Calculated properties

PET-MAD-S 1.6 (machine-learned potential) predicts that Al₆Ru₃Ti (Amm2) has a frequency of the lowest Γ-point optical mode (negative values denote imaginary frequencies) of -86.31 cm-1.
SevenNet-0 (machine-learned potential) predicts that Co₃LaB₄O₁₂ (R32) has a frequency of the lowest Γ-point optical mode (negative values denote imaginary frequencies) of 11.76 cm-1.
MACE-MPA-0 (machine-learned potential) predicts that Mo₃Sb₂ (R3̄m) has a frequency of the lowest Γ-point optical mode (negative values denote imaginary frequencies) of 52.20 cm-1.
SevenNet-0+D3(BJ) (machine-learned potential) gives YScAl2O6 (P-3m1) a frequency of the lowest Γ-point optical mode (negative values denote imaginary frequencies) of 121.9 cm-1.
MACE-MPA-0 (machine-learned potential) gives Cu₉RhPt₂ (P4/mmm) a frequency of the lowest Γ-point optical mode (negative values denote imaginary frequencies) of 69.23 cm-1.
PET-MAD-S 1.6 (machine-learned potential) gives AgLi₂HF₂ (P3̄m1) a frequency of the lowest Γ-point optical mode (negative values denote imaginary frequencies) of 75.31 cm-1.
GGA-PBEsol gives wurtzite cadmium(II) selenide (+3% uniaxial strain along [0001]) a frequency of the lowest Γ-point optical mode (negative values denote imaginary frequencies) of 32.66 cm-1.
GGA-PBEsol predicts that wurtzite SiGe (-1.2% uniaxial strain along [11-20]) has a frequency of the lowest Γ-point optical mode (negative values denote imaginary frequencies) of 65.04 cm-1.